Simulation summary

We ran r²SCAN on Si on Ti's site in Ti2N (P42/mnm) (remark: not checked against measurements) and found that its E_sol(Si), μ_Si = E_bulk(Si), μ_Ti = E_bulk(Ti) is 3.40 eV. When the reaction Ir(chd)* + O* → Ir(cyclo[CH2CHCHCHCHCH])* + OH* on Ir(211) (chd: 1,3-cyclohexadiene) is calculated with harmonic transition-state theory on optB88-vdW//rev-vdW-DF2 (remark: the same calculation in rev-vdW-DF2 missed its lab check on barriers), the log10 of the forward rate constant in s⁻¹ at 200 °C, per site at unit coverages is -0.5, the log10 of the forward rate constant in s⁻¹ at 300 °C, per site at unit coverages is 2.0, the log10 of the forward rate constant in s⁻¹ at 400 °C, per site at unit coverages is 3.7 and the log10 of the backward rate constant in site⁻¹ s⁻¹ at 300 °C and unit coverages is -0.2. We ran r²SCAN on an In atom (bonded to 5 O at 2.01 to 2.48 Å) in amorphous InGaZnO4 of low density (5.24 g/cm³) (defect-free, quenched sample 6) (remark: such values missed their lab check, which had only other elements; a learned potential made the glass) and found that its QCC C_Q for In-115 is 385 MHz and its ηQ is 0.83. We ran HSE on vanadium (V, which isn't a vacancy) on Zr's site in ZrO2 (Pca21) (remark: less sure for a partly filled d or f shell; the host's gap may be too narrow; this method missed its lab check) and found that its (+1/0) CTL above the VBM is 1.86 eV, its (+1/0) CTL below the CBM is 3.67 eV, its (0/-1) CTL above the VBM is 2.58 eV, its (0/-1) CTL below the CBM is 2.95 eV, its (-1/-2) CTL above the VBM is 4.39 eV and its (-1/-2) CTL below the CBM is 1.14 eV.